First-principles data

With r²SCAN, we obtain for SrZr2NbN5 [P21/c] a volume of 13.2 Å³/atom.